Calculated properties

According to RPBE ΔSCF on r2SCAN+rVV10 geometries, an I atom (bonded to Ti) of intact adsorbed TiI4 on Ru(0001) slab with an ordered (2×2) overlayer of O adatoms in threefold hcp positions (¼ monolayer) (θ = 0.99 nm⁻²) (remark: its lab check passed, but had no case like this; partly dissociated, with a bond stretched by over 18%; at best metastable, as a reacted form is lower; a bond of the surface opens) has a core-level I 3d5/2 binding energy (from the Fermi level, calibrated to one measured line) of 618.87 eV.
According to r2SCAN+rVV10, HexSH adsorbed on amorphous SiO2 with 2.1 OSiMe3 and 2.1 OH per nm² (coverage 0.69 per nm², intact) (remark: one small patch, and a learned potential made the glass; the surface is metastable, as it has a lower form) has a net Bader charge on the adsorbate of 0.03 e and a vacuum level shift on adsorption of -0.14 eV.
According to HSE06 (partly with r2SCAN force constants) + T-matrix and Boltzmann transport, a Cr_Mg center in magnesium monoxide (defect charge +1, spin moment 3 μ_B, concentration 1·10²⁰ cm⁻³, neglecting scattering by free electrons and holes) (remark: the same calculation in r2SCAN missed its lab check on dopants that give free carriers; the defect's scattering is probably a little low; leaves out scattering by the defect's spin or reorientation) has a lattice thermal conductivity at 300 K (free paths limited by boundaries to 20 nm) of 18.4 W/(m K), a lattice thermal conductivity at 300 K (free paths limited by boundaries to 100 nm) of 30.0 W/(m K) and a lattice thermal conductivity at 300 K (free paths limited by boundaries to 1000 nm) of 40.8 W/(m K).
According to DFT-HSE06, an ordinary Si-Si bond near the interface between SiO₂ and Si(001) (model 3) (1.5 Å into the Si from interface 1, at a site bonded to 1 O + 3 Si, Fermi level at the VBM of Si) (remark: one site in one model; not checked against measurements) has a formation energy from the neutral site as built (charge +2) of 1.39 eV and a formation energy from the neutral site as built (charge 0) of 0.00 eV.
According to r2SCAN+rVV10, a free-standing (110) film of 3 cation layers cut from polar orthorhombic (Pca21) HfO2 (polar axis c, bare) (remark: not checked against measurements; it may have no barrier to the lower form; only metastable) has a spacing between cation layers 1 and 2 (counted from the surface, mean of both faces) of 1.691 Å.
According to r2SCAN+rVV10, a surface O atom (bonded to H and Al, and to Mg of the adsorbate; 0.2 Å below the adsorbate-free surface's top heavy atom) beside intact adsorbed MgCp2 on amorphous Al2O3 with 7.2 OH per nm² (coverage 0.90 per nm²) (remark: one small patch, and a learned potential made the glass; the surface is metastable, as it has a lower form; partly dissociated, with a bond stretched by over 18%; a bond of the surface opens) has a bond length O-H of 0.96 Å, a bond length O-Al of 1.74 Å and a bond length O-Mg (to the adsorbate) of 2.03 Å.
According to PBEsol ΔSCF on r2SCAN+rVV10 geometries, a C atom (bonded to H and 2 C, and to Zn of the surface) of intact adsorbed MgCp2 on pristine am-InGaZnO₄ surface (θ = 0.86 nm⁻²) (remark: not checked against measurements; one small patch, and a learned potential made the glass; partly dissociated, with a bond stretched by over 18%; at best metastable, as a reacted form is lower) has a core-level C 1s binding-energy shift (relative to C bonded to H, 2 C and Mg in gaseous MgCp2) of -0.16 eV.
According to RPBE//rev-vdW-DF2, MoO₂Br₂ adsorbed on Mo(110) with an B precoverage of 23.2 nm⁻² (surface cell area 1.12 nm²) (remark: the same calculation in rev-vdW-DF2 missed its lab check on clean surfaces; it may split as it lands; it binds differently on the clean surface) has a change in adsorption energy from the clean surface (positive if weaker) of 3.60 eV.
According to ωB97M(2)//PBE0-D3(BJ), the gas-phase reaction ReCp(CO)2(thf) → ReCp(CO)2 + THF (thf: tetrahydrofuran) (remark: not checked against measurements) has a bond dissociation enthalpy at 298 K of 139.4 kJ/mol.
At the HISS level, the (V_Ge–Ga_Ge) defect complex in germanium (spin magnetic moments of 0 and 1 μB in charge states -1 and -2, respectively) (remark: the spin is unsure; such values missed their lab check) shows a vertical emission energy if radiative (electron capture at charge -1) of 0.47 eV, a vertical photoionization energy (electron release from charge -2) of 0.63 eV, a vertical emission energy if radiative (hole capture at charge -2) of 0.43 eV and a vertical photoionization energy (hole release from charge -1) of 0.59 eV.
According to DFT-r2SCAN, an O atom (bonded to 2 In and 1 Zn at 1.90 to 2.10 Å) in amorphous multicomponent oxide with In, Ga and Zn cations in a mole ratio of 4:2:3 (pristine structure from quench run 6) (remark: such values missed their lab check; a learned potential made the glass) has a quadrupole coupling C_Q of ¹⁷O of 6.05 MHz and a field-gradient asymmetry η of 0.37.
At the DD-RSH-CAM level, a Si_B center in cubic boron monoarsenide shows a distance from the Si atom to its nearest neighbour, As (charge +1) of 2.26 Å and a displacement of the Si atom from the lattice site (charge +1) of 0.02 Å.
According to optB88-vdW//rev-vdW-DF2, the reaction Al(CH3)3* + Ti(CH3)Cl3* → Al(CH3)3Cl* + Ti(CH3)Cl2* on Al-terminated γ-TiAl(110) (remark: this method puts whole depositions too far uphill) has a reaction energy (each species adsorbed separately) of 0.58 eV.
According to rev-vdW-DF2, the dissociation of Al(N(CH₃)₂)(C₂H₅)* into Al(C₂H₅)* and N(CH₃)₂* on Al-terminated Al₃Ti(110) has a Al-N distance in the transition state (breaking bond) of 3.07 Å, a magnitude of the transition state's imaginary frequency (rigid slab) of 117 cm-1, a net Bader charge on the adsorbate in the transition state of -0.81 e and a zero-point correction to the forward barrier of -0.04 eV.
At the ωB97X-D3(BJ) level, gaseous W(C2Me2)(CO)4⁺ (doublet, cation of: (2-butyne)tetracarbonyltungsten) shows a lowest Hirshfeld spin population on one carbonyl ligand of 0.04 and a highest Hirshfeld spin population on one carbonyl ligand of 0.18.
At the binary-encounter-Bethe (BEB) theory on Hartree-Fock orbitals with an ωB97M-V threshold level, gaseous La(iPrCp)2 (name: bis(isopropylcyclopentadienyl)lanthanum) (remark: not checked against measurements; Hartree-Fock's electronic state may differ from DFT's) shows a peak total electron-impact ionization cross section of 42.7 Å² and an electron energy at the peak of the ionization cross section of 70 eV.